Computed values

1. Si–Si bond cleavage by water in the Si cluster model SiH(SiH₃)(OH)-SiH₃ in the aqueous phase, microsolvated by 3 additional waters, in pure water, associative channel: B3LYP-D4/C-PCM (remark: this method missed its lab check) Gibbs free energy at 25 °C of the upper point relative to the lower point (points taken from the ωB97M-V barrier) 113.0 kJ/mol
2. gaseous YCp2(iPr): PBE0-D3(BJ) shortest center-to-ligand Y-C distance 2.368 angstrom, d_max(Y-C), center to ligand 2.641 angstrom, q(Y) of the central atom, IAO 1.20 e, Q_Bader of the central Y 1.91 e
3. InP (indium monophosphide) (F-43m, #216), C on In's site at the antiphase boundary on (110), laterally displaced from the ideal structure, net charge +1 e (e > 0): PBEsol on r2SCAN geometries (remark: not checked against measurements; the reference site may not be converged) segregation energy at the site closest to the fault plane (negative = bound) -0.755 eV
4. monoclinic hafnium(IV) oxide, interstitial hafnium, charge +3, spin 1/2, about C1 symmetry, nucleus: Hf with 7 O at 2.00 to 2.24 Å, 2.92 Å from the atom with the most spin: PBEsol on HSE06 geometries (remark: hardly checked against measurements for such a metal; the orbital term is left out, and may be large; the isotropic part lacks core polarization) ¹⁷⁷Hf isotropic hyperfine parameter a_iso -3.10 MHz, ¹⁷⁷Hf anisotropic hyperfine parameter b (A∥ = a + 2b) 1.58 MHz
5. perovskite SrTiO₃:Na,F (1 Na_Sr + 1 F_O per 8 f.u.), lowest-energy configuration found, zero stress, space group Cm, pseudocubic axes with a ≤ b ≤ c: PBEsol (remark: not checked against measurements; omits the quantum motion that keeps real SrTiO3 non-polar; includes local shifts around the defects) average a-axis polar displacement of titanium atoms 0.070 angstrom, average polar displacement of Ti along b 0.070 angstrom, average Ti polar off-centering along c 0.041 angstrom
6. a-Si₃N₄ with 4.3 NH₂/nm² and 4.3 NH/nm², reaction N-H* + Ti(NMe2)4 → N-Ti(NMe2)3* + HNMe2 (Ti(NMe2)4 = tetrakis(dimethylamido)titanium) at a full inhibitor layer of acetic acid (bound by AcOH + NH2* → C2H3O2* + NH3; 4.3 per nm²), less one molecule per cell,, slab cell with a surface area of 1.16 nm²: optB88-vdW//r2SCAN+rVV10 (remark: not checked against measurements; its edge-sharing tetrahedra may be unusually reactive; one patch of a glass that a learned potential made; the slab has a lower form) energy change of reaction from isolated reactants to adsorbed products -0.52 eV, ΔE, separated reactants → separated products -0.84 eV
7. amorphous In-Ga oxide (In:Ga = 1:5), O atom (bonded to 2 In and 2 Ga; 3.15 Å from the defect) at an O vacancy holding one H (charge +1; as H on metal; the missing O was bonded to 3 Ga; nearest metals Ga at 1.8 Å, Ga at 2.2 Å, Ga at 2.3 Å, Ga at 2.8 Å and Ga at 3.4 Å): r2SCAN (remark: such values missed their lab check; a learned potential made the glass) ¹⁷O quadrupolar coupling constant C_Q -2.04 MHz, EFG asymmetry parameter η 0.38
8. 0.25 ML O(hcp)/Ru(0001)-(2×2), C atom (bonded to H, C and N; C-C 1.36 Å, C-N 1.37 Å) of intact adsorbed imidazole, surface concentration Γ = 0.99 nm⁻²: PBEsol ΔSCF on r2SCAN+rVV10 geometries (remark: not checked against measurements; the hole is probably overscreened in this small cell) core-level C 1s binding-energy shift (relative to C bonded to H, C and N in gaseous imidazole, 1.37 and 1.37 Å from its heavy neighbours, after adding the adsorbate-free surface's work function) -0.24 eV
9. alpha-quartz silicon(IV) oxide (P3₂21, #154), cadmium replacing silicon: r2SCAN d_NN(Cd–O) at q = -1 2.03 angstrom, Cd off-site displacement, q = -1 0.65 angstrom, d_NN(Cd–O) at q = -2 2.10 angstrom, Cd off-site displacement, q = -2 0.28 angstrom
10. all-amorphous HfO₂-on-In₃GaZn₂O₈ stack, O atom (bonded to 1 Ga at 1.85 Å and 2 Hf at 2.00 to 2.15 Å; 0.4 Å into the amorphous HfO2 from the interface) in a stack: HSE06 (remark: one small model of the interface) IAO atomic charge of oxygen in the electronic ground state -0.76 e
11. amorphous In-Ga-Zn oxide (In:Ga:Zn = 1:4:1): DD-PBE0 (remark: a learned potential made the glass; larger cells give narrower gaps) calculated band gap with tail states 4.12 eV
12. bare Cu(100), O atom (in ClMoO2; bonded to Mo, and to 2 Cu of the surface) of reacted MoO2Cl2 (split into ClMoO2 (on Cu) and Cl (on Cu)), coverage 0.99 per nm²: PBEsol ΔSCF on r2SCAN+rVV10 geometries (remark: its lab check passed, but had no case like this; other products may be lower) O 1s core-level binding energy (CLBE, Fermi-level reference, aligned to one measured peak) 530.59 eV
13. hydrogenated amorphous silicon carbonitride (SiCN:H) with 21% H (modelled as Si46N32C26H28), reaction Si-C + HF → Si-F + H-C of one molecule with one Si-C bond, at one 1.91 Å bond picked as typical, with the attacked Si bonded to 2 N and 2 C, and the leaving C to 4 Si at angles of 98°, 118° and 137° to the bond: PBE0-D3(BJ) on r2SCAN+rVV10 geometries (remark: not checked against measurements; the glass is a bond-switching model; this glass's gap and easiest reactions may be those of defects) pre-reaction complex (PRC) formation energy from the free gas molecule and the empty glass host 0.28 eV
14. nitrogen substituting for oxygen in amorphous InGaZnO₄, O site coordinated by one Ga (1.85 Å), one Zn (2.05 Å) and two In (2.16, 2.55 Å) in the pristine host: HSE06 (relaxed in HSE06) (remark: a learned potential made the glass; not checked against measurements, and a related check on crystals missed; one site in one model) effective U of the defect 0.02 eV
15. TiAl (P4/mmm), free-standing 0.42 nm thick (110) film, indices of the four-atom cell, 3 atomic layers, both faces Al-terminated, 300 K, current along [1-10]: r2SCAN (remark: not checked against measurements) conductance per unit width in the ballistic limit (Fermi energy shifted by -0.2 eV) 4.95 G₀/nm, conductance per unit width in the ballistic limit (Fermi energy shifted by -0.1 eV) 4.08 G₀/nm, conductance per unit width in the ballistic limit (Fermi energy shifted by +0.1 eV) 3.85 G₀/nm, conductance per unit width in the ballistic limit (Fermi energy shifted by +0.2 eV) 3.77 G₀/nm
16. polar orthorhombic (Pca21) HfO2 with Ti on 6.25% of the cation sites, (001) film at +1% biaxial strain, one quasi-random Hf30Ti2O64 cell, single domain, axis 1 the long one and 3 along the polarization as counted from fluorite: PBEsol (remark: not checked against measurements) second-order elastic constant C44 84 GPa, second-order elastic constant C55 71 GPa, second-order elastic constant C66 116 GPa